DFT results

Calculations on SrZnAl2Ge (I4mm) with r2SCAN meta-GGA yield a calculated band gap of 0.00 eV.
Calculations on Na3VNF5 (P-1) with r2SCAN+U yield an average volume per atom of 16.2 Å^3/atom.
With GGA-PBE, we obtain for LiTi2Ni3Sb3 (I-4m2, tetragonal) a formation energy per atom of -0.58 eV atom⁻¹.
With r2SCAN+D4, we obtain for Lu(OH)Cl2 (P2_1/m, monoclinic) a mass per unit volume of 5.19 g/cm^3.